Calculated properties

compound	symmetry	system	theory	remark	result
HfZr$_6$RuN$_8$	P2/m	-	r2SCAN	-	mean density of states in a window of roughly ±0.4 eV centred on E$_F$ 0.317 states/eV per atom
NbWO$_4$	Pmn2$_1$	-	r²SCAN+rVV10	-	mean density of states in a window of roughly ±0.4 eV centred on E$_F$ 0.392 states/eV per atom
WTi3Se5Te3	P3m1	at 0.5 GPa	PBE	-	mean density of states in a window of roughly ±0.4 eV centred on E$_F$ 0.528 states/eV per atom
VMnFe4	P-6m2	+3% biaxial strain in the (0001) plane, other dimensions held	WC	doubtful: the average over energy may be far from the value at the Fermi level itself, and can even change the other way	mean density of states in a window of roughly ±0.4 eV centred on E$_F$ 1.203 states/eV per atom; spin polarization near the Fermi level -3.57 %